{"compound": "Mn in place of Ru at the RuAl(110) / TaN(0001) (WC-type, Ta-terminated) coincidence interface", "system": "1 solute per 1.51 nm², 6:10 surface unit cell match, twist angle 24.7°, TaN strain 1.6% and -0.5%", "method": "DFT-PBEsol", "remark": "the same calculation in r2SCAN missed its lab check; an idealized interface, with no sites tried inside the TaN; the conductor would break within itself first", "change in Griffith work of interfacial separation per solute atom (Rice-Wang, negative if embrittling), solute on the RuAl fracture surface [eV]": -0.44}